Simulation summary

a single Hf adatom on Ru(0001), with a full layer of H in fcc hollows | r2SCAN+rVV10 (remark: the adatom is metastable, as it's lower once it enters or rearranges the surface) | distance to the nearest Ru atom (at its lowest site): 2.47 Å | height above the clean surface's outermost atom (at its lowest site): 0.96 Å | Bader charge (at its lowest site): 1.33 e | magnitude of its Hirshfeld spin moment (at its lowest site): 0.00 μB